Simulation summary

When O-site F in ordered Mg₀.₅Hg₀.₅O in R3̄m, No. 166 (reservoirs: phases into which the host would decompose) is calculated with r2SCAN with HSE06 band edges, the formation energy with Fermi level at valence band top (charge +1) is -0.57 eV, the formation energy with Fermi level at valence band top (charge 0) is 1.45 eV and the formation energy with Fermi level at valence band top (charge -1) is 4.27 eV.
When CsTlSnSe₂ in C2/m, No. 12 is calculated with r2SCAN+rVV10, the energy of formation is -0.76 eV/atom.
We ran r2SCAN+rVV10 with HSE06 band edges on Tb on Sr's site in Sr3BiN in Pm-3m (in the growth that favours it most) and found that its formation energy with Fermi level in mid gap is 0.71 eV.
When V₃GeN(130) surface in Cmcm, No. 63 (terminated by Ge over 3 V) is calculated with r²SCAN, the work function is 4.21 eV.
When Te on the Ba site in Ba₂P₂TeO₉ in P1̄, No. 2 (Wyckoff site 2i, x = 0.37, y = 0.81, z = 0.42) is calculated with r2SCAN with HSE06 band edges, the transition level above valence band (-1/-2) is 4.25 eV and the transition level below conduction band (-1/-2) is 0.91 eV.
We ran r²SCAN on the (10-10) surface of NiAs-type CrSe in P63/mmc (ending in Se over 2 Cr) and found that its work function is 4.78 eV.
When InTaCl6 in R-3m is calculated with r2SCAN+rVV10, the volume is 27.0 Å³/atom.
We ran r²SCAN on LaGe(100) surface in Cmcm, No. 63 (terminated by LaGe over LaGe) and found that its work function is 3.44 eV.
We ran r²SCAN on La₃CuO₆(001) surface in P2/m, No. 10 (terminated by a half-occupied layer of LaO₂ over La) and found that its tensile surface stress averaged over directions is 2.3 N/m.
When the (103) surface of BaAg2In5 in Immm (ending in Ag over 2 In) is calculated with r²SCAN, the surface energy is 0.49 J/m2.
We ran r²SCAN on Y₈GeP₃S₄(011̄2) surface in R3̄m, No. 166 (terminated by Y₄P₂S₂ over Y₄GePS₂ and, on the other side, terminated by Y₄GePS₂ over Y₄P₂S₂) and found that its mean surface energy is 0.76 J/m² and its mean tensile surface stress averaged over directions is 1.5 N/m.
We ran HSE on a Rh interstitial in orthorhombic LaRhO₃ and found that its transition level above valence band (+1/0) is 0.98 eV and its transition level below conduction band (+1/0) is 1.15 eV.